DFT results

r2SCAN+rVV10 run on strontium calcium bismuth nitride Sr2CaBiN (space group #123) finished: vibrational free energy at 50 K = 29 meV per atom, vibrational free energy at 100 K = 23 meV per atom, vibrational free energy at 200 K = 1 meV per atom, vibrational free energy at 298 K = -33 meV per atom, vibrational free energy at 600 K = -179 meV per atom, vibrational free energy at 1000 K = -432 meV per atom
r²SCAN run on Na5Hf2F13 (space group C2/m) finished: vibrational free energy at 50 K = 47 meV per atom, vibrational free energy at 100 K = 45 meV per atom, vibrational free energy at 200 K = 32 meV per atom, vibrational free energy at 298 K = 9 meV per atom, vibrational free energy at 600 K = -99 meV per atom, vibrational free energy at 1000 K = -300 meV per atom
r²SCAN run on yttrium palladium arsenide YPdAs (space group #62) finished: vibrational free energy at 50 K = 25 meV per atom, vibrational free energy at 100 K = 20 meV per atom, vibrational free energy at 200 K = -2 meV per atom, vibrational free energy at 298 K = -36 meV per atom, vibrational free energy at 600 K = -183 meV per atom, vibrational free energy at 1000 K = -438 meV per atom
r²SCAN run on potassium copper arsenide K3Cu3As2 (space group #166) finished: vibrational free energy at 50 K = 22 meV per atom, vibrational free energy at 100 K = 15 meV per atom, vibrational free energy at 200 K = -11 meV per atom, vibrational free energy at 298 K = -49 meV per atom, vibrational free energy at 600 K = -210 meV per atom, vibrational free energy at 1000 K = -483 meV per atom
r2SCAN+U run on chromium titanium fluoride CrTiF6 (space group #2) finished: vibrational free energy at 50 K = 58 meV per atom, vibrational free energy at 100 K = 56 meV per atom, vibrational free energy at 200 K = 46 meV per atom, vibrational free energy at 298 K = 28 meV per atom, vibrational free energy at 600 K = -64 meV per atom, vibrational free energy at 1000 K = -244 meV per atom
r2SCAN+rVV10 run on N2Nd4Te3 (space group #62) finished: vibrational free energy at 50 K = 34 meV per atom, vibrational free energy at 100 K = 28 meV per atom, vibrational free energy at 200 K = 5 meV per atom, vibrational free energy at 298 K = -28 meV per atom, vibrational free energy at 600 K = -171 meV per atom, vibrational free energy at 1000 K = -419 meV per atom
r²SCAN run on MgTaNbO6 (space group P21212) finished: vibrational free energy at 50 K = 73 meV per atom, vibrational free energy at 100 K = 72 meV per atom, vibrational free energy at 200 K = 64 meV per atom, vibrational free energy at 298 K = 50 meV per atom, vibrational free energy at 600 K = -28 meV per atom, vibrational free energy at 1000 K = -187 meV per atom
r2SCAN+rVV10 run on C8H18Cl4Si2 (space group #2) finished: vibrational free energy at 50 K = 214 meV per atom, vibrational free energy at 100 K = 212 meV per atom, vibrational free energy at 200 K = 205 meV per atom, vibrational free energy at 298 K = 193 meV per atom, vibrational free energy at 600 K = 138 meV per atom, vibrational free energy at 1000 K = 27 meV per atom
r2SCAN+rVV10 run on MgCl2·H2O (space group #62) finished: vibrational free energy at 50 K = 131 meV per atom, vibrational free energy at 100 K = 129 meV per atom, vibrational free energy at 200 K = 117 meV per atom, vibrational free energy at 298 K = 98 meV per atom, vibrational free energy at 600 K = 7 meV per atom, vibrational free energy at 1000 K = -163 meV per atom
r²SCAN run on gallium tantalate (space group #65) finished: vibrational free energy at 50 K = 70 meV per atom, vibrational free energy at 100 K = 69 meV per atom, vibrational free energy at 200 K = 61 meV per atom, vibrational free energy at 298 K = 45 meV per atom, vibrational free energy at 600 K = -37 meV per atom, vibrational free energy at 1000 K = -201 meV per atom
r2SCAN+rVV10 run on potassium neodymium sulfide KNdS2 (space group #166) finished: vibrational free energy at 50 K = 30 meV per atom, vibrational free energy at 100 K = 26 meV per atom, vibrational free energy at 200 K = 7 meV per atom, vibrational free energy at 298 K = -22 meV per atom, vibrational free energy at 600 K = -157 meV per atom, vibrational free energy at 1000 K = -395 meV per atom
r²SCAN run on Al2TiO5 (space group Cmc21) finished: vibrational free energy at 50 K = 84 meV per atom, vibrational free energy at 100 K = 83 meV per atom, vibrational free energy at 200 K = 78 meV per atom, vibrational free energy at 298 K = 68 meV per atom, vibrational free energy at 600 K = 2 meV per atom, vibrational free energy at 1000 K = -139 meV per atom
r²SCAN run on silver tantalum sulfide AgTaS3 (space group #63) finished: vibrational free energy at 50 K = 39 meV per atom, vibrational free energy at 100 K = 35 meV per atom, vibrational free energy at 200 K = 17 meV per atom, vibrational free energy at 298 K = -10 meV per atom, vibrational free energy at 600 K = -136 meV per atom, vibrational free energy at 1000 K = -360 meV per atom
r2SCAN+U run on cubic B7BrCr3O13 finished: vibrational free energy at 50 K = 114 meV per atom, vibrational free energy at 100 K = 113 meV per atom, vibrational free energy at 200 K = 108 meV per atom, vibrational free energy at 298 K = 99 meV per atom, vibrational free energy at 600 K = 43 meV per atom, vibrational free energy at 1000 K = -80 meV per atom
r2SCAN+U run on NaVF4 (space group P21/c) finished: vibrational free energy at 50 K = 52 meV per atom, vibrational free energy at 100 K = 50 meV per atom, vibrational free energy at 200 K = 38 meV per atom, vibrational free energy at 298 K = 18 meV per atom, vibrational free energy at 600 K = -84 meV per atom, vibrational free energy at 1000 K = -276 meV per atom
r²SCAN run on yttrium germanide YGe2 (space group #65) finished: vibrational free energy at 50 K = 24 meV per atom, vibrational free energy at 100 K = 19 meV per atom, vibrational free energy at 200 K = -4 meV per atom, vibrational free energy at 298 K = -38 meV per atom, vibrational free energy at 600 K = -188 meV per atom, vibrational free energy at 1000 K = -446 meV per atom